- the aqueous reaction HCl + Si(OH)3(OAl(OH)2(H2O)) → Si(OH)4 + AlCl(OH)2(H2O), undissociated molecules at 1 mol/L in pure water, no explicit solvent: DLPNO-CCSD(T)/CBS//B3LYP-D4 plus ωB97M-V/SMD solvation (remark: checked against only a few measurements) free energy of reaction ΔG_r (T = 25 °C) -20.6 kJ mol⁻¹
- reaction of Ti(OH)₃(OTiF(OH)₂) with HCl in water to yield TiFCl(OH)₂ and Ti(OH)₄, non-ionized species at 1 mol·L⁻¹ in pure water, solvent not modeled explicitly: DLPNO-CCSD(T)/CBS//B3LYP-D4 plus ωB97M-V/SMD solvation (remark: checked against only a few measurements) free energy of reaction ΔG_r (T = 25 °C) -13.2 kJ mol⁻¹
- Br₂ + Ga(OH)₂(PH₂)(H₂O) → PH₂Br + GaBr(OH)₂(H₂O) (in water), non-ionized species at 1 mol·L⁻¹ in pure water, solvent not modeled explicitly: LC-ωPBE-D3(BJ)/SMD//B3LYP-D4 (remark: checked against only a few measurements) free energy of reaction ΔG_r (T = 25 °C) -206.8 kJ mol⁻¹
- reaction of Hf(OH)₃(OHf(OH)₃) with HCl in water to yield HfCl(OH)₃ and Hf(OH)₄, non-ionized species at 1 mol·L⁻¹ in pure water, solvent not modeled explicitly: ωB97M-V/C-PCM//B3LYP-D4 (remark: checked against only a few measurements) free energy of reaction ΔG_r (T = 25 °C) -39.4 kJ mol⁻¹
- CH₃C(O)OOH + Si(OH)₃(SiH₂OH) → CH₃COOH + Si(OH)₃(OSiH₂OH) (in water), non-ionized species at 1 mol·L⁻¹ in pure water, solvent not modeled explicitly: ωB97M-V/SMD//B3LYP-D4 (remark: checked against only a few measurements) free energy of reaction ΔG_r (T = 25 °C) -585.9 kJ mol⁻¹, electronic energy of reaction -595.3 kJ mol⁻¹
- H₂O₂ + InCl₂(NH₂)(H₂O) → InCl₂(ONH₂)(H₂O) + H₂O (in water), non-ionized species at 1 mol·L⁻¹ in pure water, solvent not modeled explicitly: DLPNO-CCSD(T)/CBS//B3LYP-D4 plus ωB97M-V/SMD solvation (remark: checked against only a few measurements) free energy of reaction ΔG_r (T = 25 °C) -70.6 kJ mol⁻¹
- the aqueous reaction H2O2 + GeH(GeH3)2(SiH3) → H2O + GeH(GeH3)2(OSiH3), undissociated molecules at 1 mol/L in pure water, no explicit solvent: LC-ωPBE-D3(BJ)/SMD//B3LYP-D4 (remark: checked against only a few measurements) free energy of reaction ΔG_r (T = 25 °C) -407.7 kJ mol⁻¹
- CH₃C(O)OOH + Si(OH)₂(SiH₃)₂ → CH₃COOH + Si(OH)₂(SiH₃)(OSiH₃) (in water), non-ionized species at 1 mol·L⁻¹ in pure water, solvent not modeled explicitly: ωB97M-V/C-PCM//B3LYP-D4 (remark: checked against only a few measurements) free energy of reaction ΔG_r (T = 25 °C) -550.0 kJ mol⁻¹
- HF + Si(OH)₃(NHSiF₃) → SiF₄ + Si(OH)₃(NH₂) (in water), non-ionized species at 1 mol·L⁻¹ in pure water, solvent not modeled explicitly: ωB97M-V/SMD//B3LYP-D4 (remark: checked against only a few measurements; the continuum hydrates HF too weakly) free energy of reaction ΔG_r (T = 25 °C) -43.1 kJ mol⁻¹, electronic energy of reaction -34.6 kJ mol⁻¹
- the aqueous reaction HCl + Ga(OH)2(OGaF(OH)(H2O))(H2O) → GaFCl(OH)(H2O) + Ga(OH)3(H2O), undissociated molecules at 1 mol/L in pure water, no explicit solvent: PBE0-D3(BJ)/SMD//B3LYP-D4 (remark: checked against only a few measurements) free energy of reaction ΔG_r (T = 25 °C) -25.1 kJ mol⁻¹
- HCl + SiH₂(SiH₃)₂ → H₂ + SiHCl(SiH₃)₂ (in water), non-ionized species at 1 mol·L⁻¹ in pure water, solvent not modeled explicitly: ωB97M-V/C-PCM//B3LYP-D4 (remark: checked against only a few measurements) free energy of reaction ΔG_r (T = 25 °C) -59.0 kJ mol⁻¹
- H₂O + SiH(OH)(PH₂)(SiH₃) → Si(OH)₂(PH₂)(SiH₃) + H₂ (in water), non-ionized species at 1 mol·L⁻¹ in pure water, solvent not modeled explicitly: ωB97M-V/C-PCM//B3LYP-D4 (remark: checked against only a few measurements) free energy of reaction ΔG_r (T = 25 °C) -86.7 kJ mol⁻¹
- SiH₃F + H₂O₂ → H₂O + SiH₂F(OH) (in water), non-ionized species at 1 mol·L⁻¹ in pure water, solvent not modeled explicitly: r2SCAN-D4/SMD//B3LYP-D4 (remark: checked against only a few measurements) free energy of reaction ΔG_r (T = 25 °C) -440.3 kJ mol⁻¹
- H₂O₂ + SiH(OH)(GeH₃)₂ → H₂O + SiH(OH)(GeH₃)(OGeH₃) (in water), non-ionized species at 1 mol·L⁻¹ in pure water, solvent not modeled explicitly: ωB97M-V/C-PCM//B3LYP-D4 (remark: checked against only a few measurements) free energy of reaction ΔG_r (T = 25 °C) -452.2 kJ mol⁻¹
- CH₃C(O)OOH + SiF₂(OH)(SiH₃) → CH₃COOH + SiF₂(OH)(OSiH₃) (in water), non-ionized species at 1 mol·L⁻¹ in pure water, solvent not modeled explicitly: ωB97M-V/SMD//B3LYP-D4 (remark: checked against only a few measurements) free energy of reaction ΔG_r (T = 25 °C) -541.5 kJ mol⁻¹, electronic energy of reaction -551.9 kJ mol⁻¹
- aqueous [SiH₂(BH₃)(SiH₂OH)]⁻ → [SiH₂(BH₃)(OSiH₂OH)]⁻ conversion by CH₃C(O)OOH with release of CH₃COOH, non-ionized species at 1 mol·L⁻¹ in pure water, solvent not modeled explicitly: ωB97M-V/SMD//B3LYP-D4 (remark: checked against only a few measurements) free energy of reaction ΔG_r (T = 25 °C) -537.1 kJ mol⁻¹, electronic energy of reaction -549.9 kJ mol⁻¹